Zr2ZnSi (Amm2) by PET-OMat-S (machine-learned potential) → volume per atom 18.6 A^3/atom